| compound | symmetry | case | method | remark | result |
|---|---|---|---|---|---|
| ordered In0.125Al0.875N | Cm | As in an interstitial position (As_i), ordered phase of the alloy | r2SCAN meta-GGA | the guest may have taken a host atom's site | nearest-neighbour As–N distance, charge state +5 1.79 Å |
| ordered Ga0.125Al0.875N | Cm | As on the N site (AsN), chemically ordered alloy, host site 2a with 3 Al/1 Ga coordination, d_avg = 1.91 Å | r2SCAN meta-GGA | - | nearest-neighbour As–N distance, charge state +6 1.88 Å; off-centre displacement of the As atom at charge +6 1.55 Å; nearest-neighbour As–Al distance, charge state +2 2.28 Å; off-centre displacement of the As atom at charge +2 0.08 Å; nearest-neighbour As–Al distance, charge state +1 2.25 Å; off-centre displacement of the As atom at charge +1 0.10 Å |